First-principles data

GaN(0001) with 75% of the surface Ga atoms terminated by OH and 25% by H2O, after adsorption of 3.8 HF/nm², lateral cell area of 1.05 nm² by r2SCAN+rVV10 (remark: a rebuilt layer, which a real surface needn't reach; from a provisional projection; the polar slab has an unscreened field; the starting surface has a lower form) → mean ICOHP per F-Ga bond, added F with 1 Ga neighbors -6.33 eV, mean ICOBI per F–Ga bond, added F with 1 Ga neighbours 0.56